- monoclinic HfO2 in P21/c, Ca on Hf's site next to W on Hf's site, charge -1, spin 1/2, about C1 symmetry, nucleus: Hf with 7 O at 2.03 to 2.33 Å, 3.4 Å from the atom with the most spin: HSE06 (remark: hardly checked against measurements for such a metal; the isotropic part lacks core polarization) isotropic component of the ¹⁷⁷Hf hyperfine tensor 6.62 MHz, ¹⁷⁷Hf anisotropic hyperfine parameter b (A∥ = a + 2b) 0.77 MHz